added fluorine atom in amorphous Al60Ti40, mean over cells
functional: r2SCAN on a learned potential's geometries
remark: a learned potential made the glass; too high, as those sites weren't relaxed in DFT
median of the other sites' energies referenced to the most stable site: 1.32 eV

added chlorine atom in amorphous TaC, mean over cells
functional: r2SCAN on a learned potential's geometries
remark: a learned potential made the glass; too high, as those sites weren't relaxed in DFT
median of the other sites' energies referenced to the most stable site: 4.59 eV

added helium atom in amorphous Ti35Al15N50, mean over cells
functional: r2SCAN on a learned potential's geometries
remark: a learned potential made the glass; too high, as those sites weren't relaxed in DFT
median of the other sites' energies referenced to the most stable site: 1.77 eV